HSE06+D3(BJ)//r2SCAN+rVV10 run on Cr adatom on single-layer 1T-HfS2 (remark: the same calculation in r2SCAN+rVV10 missed its lab check on metal adatoms; the program warned about an electronic state; may depend on the cell and k-mesh) finished: ΔE_ads from the free atom (negative = exothermic) = -2.315 eV
DFT (PBEsol) run on P adatom on single-layer 1T-ZrS2 (remark: not checked against measurements) finished: ΔE_ads from the free atom (negative = exothermic) = -2.206 eV
r2SCAN+rVV10 run on one adsorbed S atom on an W(100) substrate (remark: not checked against measurements; the program warned about an electronic state; the slab's magnetism may be an artefact) finished: ΔE_ads from the free atom (negative = exothermic) = -6.868 eV
r2SCAN+rVV10 run on one adsorbed Pb atom on an Ir(111) substrate (remark: this method missed its lab check on metal adatoms) finished: ΔE_ads from the free atom (negative = exothermic) = -4.599 eV
r2SCAN+rVV10 run on single Os adatom on one-layer MoSe2 (remark: this method missed its lab check on metal adatoms; the adatom is metastable, as it's lower once it enters or rearranges the surface) finished: ΔE_ads from the free atom (negative = exothermic) = -2.495 eV
DFT (PBEsol) run on one adsorbed Zn atom on an Pd(111) substrate (remark: the same calculation in r2SCAN+rVV10 missed its lab check on metal adatoms) finished: ΔE_ads from the free atom (negative = exothermic) = -2.216 eV
r2SCAN+rVV10 run on single Zn adatom on Si(100)-(2×1), with one OH and one H on each dimer, and every OH on the same side of the row (remark: this method missed its lab check on metal adatoms; the adatom is only metastable, as it can react with the surface) finished: ΔE_ads from the free atom (negative = exothermic) = -0.315 eV
rev-vdW-DF2 run on a single Na adatom on monolayer h-BN (remark: the same calculation in r2SCAN+rVV10 missed its lab check on metal adatoms) finished: ΔE_ads from the free atom (negative = exothermic) = -0.150 eV